Computed values

compound	space group	system	functional	remark	result
ordered Sn0.25Si0.75O2	C2/m	ordered, space group Cm	rigid-ion Morse (force field)	-	volume 9.2 A^3/atom
ordered Ta0.75Nb0.25C	Pm-3m	-	SevenNet-l3i5 (machine-learned potential)	without LO-TO splitting	highest-frequency Γ mode without LO–TO splitting 530 cm^-1